Simulation summary

Task: estimate the HISS result for a Ga dangling bond (backed by two As and one O) with Si in place of the Ga near the interface of Al2O3 on Ga-terminated GaAs(001) (0.5 Å into the GaAs from interface 2, the lower cation-terminated (001) face of GaAs against Al2O3) (remark: one site in one model; the same calculation in HSE06 missed its lab check).
Answer: thermodynamic charge-state transition energy (+1/0) from the valence band top of GaAs 0.51 eV

Q: What does HISS give for an interstitial H atom near the interface of HfO2 with GaAs(110) (0.2 Å into the GaAs from interface 2, the lower (110) face of GaAs against HfO2, bonded to 1 O at charge +1, bonded to 2 Hf at charge -1) (remark: one site in one model; its depth differs with its charge; the same calculation in HSE06 missed its lab check)?
A: The thermodynamic charge-state transition energy (+1/-1) from the valence band top of GaAs is 0.79 eV.